Calculated properties

dielectric-dependent PBE0 gives the GaN–Al$_{0.5}$Sc$_{0.5}$O$_{0.91}$N$_{0.39}$ interface (remark: a learned potential made the glass) a calculated insulator bandgap E$_{g}$ of 4.89 eV. dielectric-dependent PBE0 predicts that the GaN–HfSiO$_{4}$ interface (remark: a learned potential made the glass) has a calculated insulator bandgap E$_{g}$ of 7.56 eV. dielectric-dependent PBE0 gives the 4H-SiC–Hf$_{0.6}$Nb$_{0.4}$O$_{2.2}$ interface (remark: a learned potential made the glass) a calculated insulator bandgap E$_{g}$ of 5.51 eV. dielectric-dependent PBE0 predicts that the 4H-SiC–Mg$_{2}$Y$_{2}$O$_{5}$ interface (remark: a learned potential made the glass) has a calculated insulator bandgap E$_{g}$ of 5.67 eV.